Computed values

1. NbLu₃O₇ in Cmcm: MACE-MPA-0+D3(BJ) (machine-learned potential) Hill-averaged shear modulus G_H 78.05 GPa, isotropic Young's modulus in the Voigt–Reuss–Hill (VRH) scheme 202.2 GPa
2. HfZr3O8 in Pmmm: r2SCAN meta-GGA mean atomic volume 10.9 A^3/atom
3. Y₂Mg₃As₄ in P-43m, ε_biax = +0.75% in the (001) plane: DFT-LDA harmonic mean of the directional hole effective masses 0.440 m0, total energy per atom referenced to zero strain 0.874 meV per atom, mean in-plane stress σ_∥ (positive = tensile) 0.659 GPa
4. ordered In₀.₇₅Ga₀.₂₅N in P3m1, ε_biax = +3.6% in the (10-10) plane: GFN1-xTB (tight binding) mean atomic volume 16.8 A^3/atom
5. AgAuBrI in P3m1: PBE+D3(BJ) E_f -0.19 eV per atom
6. AlBaSiH in P3m1, ε_biax = -2.4% in the (0001) plane: DFT (PBEsol) (remark: without LO-TO splitting) highest Γ-point phonon frequency 1244 1/cm
7. GaInO₃ in R-3: WC harmonic mean of the directional hole effective masses 1.734 m0
8. In₂BN₂As in Imm2: SCAN (remark: doubtful: it includes the strain energy of another functional's geometry) E_f -0.16 eV per atom